First-principles data

Task: estimate the r²SCAN result for In1 Nb2 Ti2(010) surface in C2/m (11.1 Å thin film).
Answer: density of electronic states g(E) within roughly 0.2 eV on either side of the Fermi level 1.202 states/eV per atom

Task: estimate the HSE result for the point defect As_{Ge} in Ge1 La2 Rh3 in R-3m (1 of 4 replaced).
Answer: ΔE_sub -0.2 eV

Task: estimate the HSE result for Mn1 Ni2 Zn1(100) surface in I4/mmm (7.5 Å thin film) (remark: doubtful: the cells may be in different spin or electronic states, so their differences needn't come from the stated change).
Answer: density of electronic states g(E) within roughly 0.2 eV on either side of the Fermi level 0.309 states/eV per atom and spin polarization around the Fermi energy 7.85 %

Q: What does OFR2 give for Ni1 O8 Re2 in P-3m1?
A: The maximum spin magnetic moment on a single atom is 1.622 Bohr magnetons.

Q: What does r²SCAN give for the point defect C_{i}^0 in Mg2 N1 Sn1 Y1 in P4/mmm (simulation box of 30 atoms)?
A: The density of electronic states g(E) within roughly 0.4 eV on either side of the Fermi level is 0.097 states/eV per atom.

Q: What does HSEsol give for a neutral Te vacancy in Cd8S5SeTe2 in Pmm2 (32-atom cell)?
A: The theoretical largest spacing between adjacent energy levels near the Fermi level is 1.491 eV and the theoretical ε(lowest unoccupied) − ε(highest occupied) is 1.491 eV.

Task: estimate the HSE result for the point defect Fe_{Ni}^0 (14-fold site) in Fe4 Ni8 Y1 in C2/m (simulation box of 26 atoms).
Answer: density of electronic states g(E) within roughly 0.4 eV on either side of the Fermi level 0.236 states/eV per atom, spin polarization around the Fermi energy 1.37 %, total magnetization of the cell 40.03 Bohr magnetons and maximum spin magnetic moment on a single atom 3.363 Bohr magnetons

Task: estimate the r²SCAN result for K1 Sb1 Sr1(10-10) surface in P63/mmc (5.0 Å thin film).
Answer: theoretical bandgap energy 0.0 eV

Q: What does r²SCAN give for RuRhAl2 in P4/mmm?
A: The ΘD (elastic) is 550.3 K.

Task: estimate the GGA-PBEsol result for the point defect La_{Sr} (12-fold site) in In11 Sr3 in C2/m (1 of 6 replaced).
Answer: density of electronic states g(E) within roughly 0.4 eV on either side of the Fermi level 0.390 states/eV per atom

Q: What does DFT-LDA give for the point defect Cl_{O} (site 6 of 8) in Hf2 O8 Ti1 W1 in Pm (1 of 16 replaced) (remark: doubtful)?
A: The density of electronic states g(E) within roughly 0.4 eV on either side of the Fermi level is 0.442 states/eV per atom, the spin polarization around the Fermi energy is 14.97 % and the total magnetization of the cell is 1.537 Bohr magnetons.

Task: estimate the r²SCAN+D3(BJ) result for Rh1 Ti3 Zn2 in P4mm.
Answer: formation enthalpy -0.4 eV per atom